First-principles data

## rhombohedral Ag1 C1 F3 O3 S1 (space group R-3), ultrathin sheet, 1 layer
HSE06+D3(BJ) results
remark: doubtful: it includes the strain energy of another functional's geometry
ΔEf: -1.31 eV atom⁻¹